- NaAcS2 [I41/amd]: G0W0 with the Bethe-Salpeter equation (from r2SCAN) lowest direct exciton energy (G0W0+BSE) 4.09 eV
- cubic Cs3AlF6: r2SCAN+rVV10 net magnetization 0.00 Bohr magnetons per atom
- Ba4SrO5 [I4/m]: hybrid DFT (HSE06) calculated minimum direct band gap 3.49 eV
- ZrNbN [P4/nmm], (210) surface: DFT (r2SCAN) workfunction 3.32 eV